{"formula": "Al substituting for Si at the Σ9 (221)[1-10] symmetric tilt grain boundary in fluorite CoSi2", "case": "one impurity atom per 1.27 nm²", "xc": "RPBE", "remark": "not checked against measurements", "E_seg at the most stable segregation site, relative to a substitutional site in bulk CoSi₂ (negative if bound) [eV]": -0.33}
{"formula": "S substituting for Co at the coincidence interface of Si-terminated CoSi2(111) with N-terminated WC-type TaN(0001)", "case": "solute substitution for Co at a distance of 1.5 Å from the interface plane, one solute per 0.86 nm², 7:12 surface-cell coincidence, 10.9° rotation, strain on TaN -2.2% and -2.2%", "xc": "DFT-r2SCAN", "remark": "not checked against measurements; an idealized interface, with no sites tried inside the TaN; a lower structure may exist; the clean interface may be only metastable", "energy change on moving the solute from a substitutional site in bulk CoSi₂ to the segregation site [eV]": -0.53}
{"formula": "Cu substituting for Co at the coincidence interface of Si-terminated CoSi2(111) with β-Si3N4(0001)", "case": "area per solute 0.49 nm², supercell with 4:1 surface cells, rotation angle 0°, in-plane strains in Si₃N₄ of -1.2% and -1.2%", "xc": "DFT-PBEsol", "remark": "not checked against measurements; an idealized interface, with no sites tried inside the Si3N4", "E_seg at the most stable segregation site, relative to a substitutional site in bulk CoSi₂ (negative if bound) [eV]": -0.45}